Simulation summary

| Compound | Symmetry | Case | Theory | Remark | Result |
|---|---|---|---|---|---|
| TbTm4OsTe4 | Cm | - | r2SCAN+rVV10 | 4f moments left out; the magnetic order is undecided | maximum local magnetic moment 0.05 μ_B; magnetisation μ0M 0.04 T; modulus of the electron spin polarization P(EF) 11 % |
| MgGe(BO3)2 | R-3 | - | r2SCAN meta-GGA | - | formation energy -2.48 eV per atom |
| AcCo2Si2 | I4/mmm | double counting: fixed, bands: r2scan, kelvin: 600 | r2SCAN+DMFT at 600 K with a fixed double counting | - | magnetic-ion character at the poorer band edge in DMFT, set to 0 if gapless or if a wide band determines the gap 0.00 % |
| Zr2TaFe6 | P-3m1 | double counting: fixed, bands: r2scan, kelvin: 600 | r2SCAN+DMFT at 600 K with a fixed double counting, paramagnetic | - | DMFT bandgap Eg in the PM phase 0.0 eV; largest long-time local moment (z component, paramagnetic DMFT) 0.63 μ_B; largest instantaneous local magnetic moment along one axis from DMFT 1.89 μ_B |
| Sr4Tc5O15 | P4/m | - | r2SCAN meta-GGA | - | formation energy -2.27 eV per atom |
| Bi2Ge2S5 | P21/m | - | r2SCAN+rVV10 | - | mean atomic volume 23.6 Å3/atom |
| Ni3Fe6TeO15 | R3c | - | r2SCAN+U | - | shear modulus 85 GPa; Young's modulus of elasticity 223 GPa |
| ThMnAl | Imma | (103) surface | r2SCAN meta-GGA | - | work function Φ 3.52 eV |
| Hf3Ta2Al2Si | Cmcm | (210) surface | r2SCAN meta-GGA | - | work function Φ 4.23 eV |
| ScVGe | P4/nmm | - | r2SCAN meta-GGA | - | bulk modulus B 121 GPa |
| Na2RuTaO6 | P21/c | - | r2SCAN meta-GGA | - | mean atomic volume 11.2 Å3/atom |
| ThNi2Pt3 | P6/mmm | - | r2SCAN meta-GGA | - | D_calc 15.64 g/cm3; decomposition energy ΔEd (compound minus competing phases) 27 meV atom⁻¹; cohesive energy 6.12 eV per atom; Fermi-level density of states 0.88 per eV per atom |
| Heusler Co2MnSb | Fm-3m | (311) surface | r2SCAN meta-GGA | - | work function Φ 4.17 eV |
| PKU-5 (Al4B6O15) | - | - | r2SCAN meta-GGA | - | formation energy -2.88 eV per atom |
| ScBe4Al | F-43m | - | r2SCAN meta-GGA | - | bulk modulus B 104 GPa |
| V2AsO6 | Pc | - | r2SCAN+U | - | maximum local magnetic moment 1.39 μ_B; magnetisation μ0M 0.00 T; energy gain of the FM state over the most stable alternative spin configuration -38 meV per magnetic atom |